DFT (r2SCAN) predicts that Mg3Zn4Cd2Se9 [Cm] has a ρ_calc of 4.663 g/cm3, a ⟨dNN⟩ of 2.499 Å, a length of lattice vector a of 7.180 Å, a lattice parameter b of 12.43 Å, a unit-cell parameter c of 10.14 Å and a conventional-cell β of 90.12 degrees.
DFT (PBEsol) gives the SrZn2GeSi (100) surface [I4mm, no. 107] (6.5 Å film) (remark: doubtful) an electronic density of states near the Fermi level (within about 0.2 eV) of 0.460 states/eV per atom.
HSE12 gives a (0001) film of Pt2Cu (about 13 Å thick) a computed energy band gap of 0.00 eV.
DFT (PBEsol) gives GaAlBP3 [Imm2, no. 44] (remark: doubtful: it relaxed to a cell whose proportions differ from the given one's by over 8%) a volume per atom of 17.1 Å^3/atom.
DFT (r2SCAN) gives the YPd5Al2 (100) surface [I4/mmm, no. 139] (10.2 Å film) a workfunction of 4.31 eV.
BEEF-vdW gives the TiV2Mn (100) surface [Immm, no. 71] (4.4 Å film) (remark: doubtful) a workfunction of 3.85 eV.
DFT (PBEsol) predicts that the FePt3Cu2 (010) surface [Cmmm, no. 65] (11.7 Å film) has a computed energy band gap of 0.00 eV.
hybrid DFT (HSE06) gives Mg3Ag4Al [I4/mmm, no. 139] an electronic density of states near the Fermi level (within about 0.4 eV) of 0.208 states/eV per atom.
DD-r2SCANH predicts that Ge replacing Sn (Ge_{Sn}) in AgSnInSe3 [Cmcm, no. 63] (1 in 6) has a computed widest band gap in the vicinity of the Fermi level of 1.241 eV and a computed energy gap between occupied and unoccupied states of 1.241 eV.
DFT (r2SCAN) gives the HfWO4 (100) surface [P4/nmm, no. 129] (7.1 Å film) (remark: doubtful: the cells may differ in a second way, such as a distortion that only some of them made, so their differences needn't come from the stated change) a surface formation energy of 1.17 J/m².
hybrid DFT (HSE06) gives Ba2HoSbO6 [Fm-3m, no. 225] (remark: not the ground state) a computed widest band gap in the vicinity of the Fermi level of 5.590 eV, a computed energy gap between occupied and unoccupied states of 5.590 eV and a maximum site-projected spin moment of 3.926 μB.
WC gives a (001) slab of Nb2Ru (about 10 Å thick, with Ta for the outermost Nb) a computed energy band gap of 0.00 eV.